compound, space group, case, method, remark, result
beta-Ga2O3, C2/m, Al on Ga's site next to a vacancy of Ga, hybrid DFT (HSE06), the host may rearrange around Al_Ga–v_Ga(-2); Al_Ga–v_Ga can rearrange into a lower defect; the host may rearrange around v_Ga(-2); v_Ga can rearrange into a lower defect, pair binding energy for Al_Ga^{0} + Vac_Ga^{2-} → (Al_Ga-Vac_Ga)^{2-} (positive if bound) 0.06 eV
m-HfO2, -, defect pair of N at the O position and Mg at the Hf position, PBE0, Mg_Hf–N_O(+3) has rearranged away from the named sites; the host may rearrange around N_O(+3), pair binding energy for Mg_Hf^{0} + N_O^{3+} → (Mg_Hf-N_O)^{3+} (positive if bound) 3.32 eV